First-principles data

GeSiCSn [#160], neutral Sn$_\text{Ge}$, biaxial ε$_{∥}$ = -2%, (0001) plane in the ordered lattice's basis, cell size 28 atoms by DFT-PBE => mean density of states in a window of roughly ±0.4 eV centred on E$_{F}$ 0.099 states/eV per atom
(010)-oriented SiGe surface [#25], 21.8 Å slab, dangling bonds saturated with H by DFT-PBE => E$_{surf}$ with the bulk solid and H$_{2}$ molecules as reference states 0.235 J/m²
(110)-oriented TeSe surface [#123], 11.5 Å thick film by DFT-PBEsol => E$_{vac}$ − E$_{F}$ 4.9 eV
ZnCdSSe [#160] by DFT-PBEsol => atomic volume 23 Å³ per atom